1. GdAgIn6 in No. 225: DFT (r2SCAN) energy of formation -0.20 eV/atom